Crystal, Symmetry, Functional, Remark, Result
Ba4SbAsBr2, P2/m, HSE06 hybrid DFT, -, theoretical least direct gap 1.44 eV; theoretical band gap with spin-orbit coupling 1.35 eV; theoretical least direct gap with spin-orbit coupling 1.35 eV
orthorhombic CaAuInGa, No. 38, r2SCAN meta-GGA, "metallic, and in good metals electrons carry most of the heat", bulk over shear modulus 1.79; longitudinal sound speed 3.83 km/s; transverse sound speed 2.16 km/s; mean sound speed 2.41 km/s; Debye temperature 257 K; minimum lattice thermal conductivity 0.58 W/(m K)
triclinic C8H9ClN4O, No. 2, r2SCAN+rVV10, -, theoretical least direct gap 3.60 eV
monoclinic FeSnWO6, No. 15, r2SCAN+U, -, gap slope with pressure -3.3 meV/GPa; theoretical gap slope with log volume 0.63 eV; theoretical least direct gap slope with log volume 0.22 eV; log moment slope with log volume -0.29; hydrostatic bulk modulus 193 GPa